Computed values

TASK run on hydrogen interstitial close to the amorphous Al₂O₃/amorphous Si₃N₄ interface, distance to interface 2 = 3.8 Å, in a-Si₃N₄, CN(N) = 1 at q = +1, CN(Si) = 1 at q = -1 (remark: one site in one model; a metastable level in HSE06; its rebonding leaves an atom further out short of a bond; the H stays a proton, with its electrons on the stack's own atoms; the same calculation in HSE06 missed its lab check) finished: thermodynamic charge-state transition energy (+1/0) measured from the valence band top of amorphous Si₃N₄ = 2.89 eV
ωB97M-V//ωB97X-D3(BJ) run on an intermediate of the gas-phase ligand exchange HfH(CH3O)3 + BH3 → HfH2(CH3O)2 + BH2OCH3, singlet, with both the old and the new bonds (remark: not checked against measurements) finished: 298 K enthalpy referenced to the isolated reactants = -124.6 kJ mol⁻¹
r²SCAN+rVV10 run on polar orthorhombic (Pca21) HfO2 with Y on 6.25% of the cation sites and compensating vacancies on 1.56% of the O sites, (001) film at 0% biaxial strain, one quasi-random Hf30Y2O63 cell, uniform polarization reversal with the polar and spacer layers swapping roles finished: mean anion displacement relative to the cations = 0.536 Å, effective anion charge averaged over the switching path = -1.95 e
RPBE//rev-vdW-DF2 run on atomic Ir adsorbed on Ir(111) precovered with 23.3 B per nm², 1.03 nm² cell (remark: the same calculation in rev-vdW-DF2 missed its lab check on clean surfaces; the search may have missed a lower arrangement of the layer) finished: formation energy with respect to Ir(s) = -0.01 eV, ΔE_ads relative to the clean surface (positive = weaker adsorption) = -1.73 eV
ωB97X-D3(BJ) run on complex of Ta(CH₃)₅ with Al(CH₃)₂Cl formed when Ta(CH₃)₄Cl and Al(CH₃)₃ exchange ligands in the gas phase, spin-zero state finished: scissile Ta–Cl bond distance = 2.55 Å, Ta-Cl Mayer bond order (bond broken by the reaction) = 0.57, scissile Al–C bond distance = 2.08 Å, Al-C Mayer bond order (bond broken by the reaction) = 0.65, Ta-C internuclear distance for the bond formed in going from reactants to products = 2.49 Å, MBO(Ta–C) for the bond formed during the reaction = 0.50
r²SCAN+rVV10//rev-vdW-DF2 run on reaction Cu(Me-amd)* → Cu(CH3NC(CH3)NCH2)* + H* on Al/Cu-terminated η2-CuAl(001) (axes b < c < a), Me-amd: N,N'-dimethylacetamidinate (remark: the same calculation in rev-vdW-DF2 missed its lab check; the barrier may be too low, as DFT didn't follow the whole path) finished: reaction barrier measured from the adsorbed reactant = 1.62 eV, transition-state energy referenced to the vapour-phase reactant = -3.35 eV
rev-vdW-DF2 run on the reaction SiH3CH3* → CH3* + SiH3* on Si-terminated CoSi2(111) precovered with 5.4 Co per nm², 1.12 nm² cell (remark: this method missed its lab check on clean surfaces' barriers; the program warned about an electronic state; only an estimate, as no saddle converged) finished: reverse activation barrier from the separately adsorbed products = 1.18 eV
rev-vdW-DF2 run on HCOOH on Rh(111) in the presence of preadsorbed EtCp (1.9 ligands/nm²), lateral cell area: 1.57 nm² (remark: this method missed its lab check on clean surfaces; an adsorbed state may be short-lived; the clean surface's cell may differ in width) finished: ΔE_ads relative to the clean surface (positive = weaker adsorption) = 0.10 eV